First-principles data

[r2SCAN] diamond (C), interstitial iron atom (Feᵢ), charge -2: 5th to 6th shortest Fe–C interatomic distance = 1.85 angstrom, Fe–C stretching force constant for the 5th to 6th nearest C atoms = 19.2 eV/Å², d(Fe–C) for the 7th nearest C atom = 1.87 angstrom, bond-stretching force constant k between Fe and its 7th closest C atom = 16.5 eV/Å²
[HSE06] 4H-SiC, iron on the silicon site (Fe(Si)), 4H polytype, hexagonal (h) Si site, charge +1, 1 unpaired electron (remark: from a small supercell, whose images affect the defect strongly): distance between Fe and its 3 nearest C neighbours = 1.90 angstrom, stretching force constant between iron and each of its 3 nearest carbon atoms = 8.3 eV/Å², d(Fe–C) for the 4th nearest C atom = 1.91 angstrom, bond-stretching force constant k between Fe and its 4th closest C atom = 8.2 eV/Å²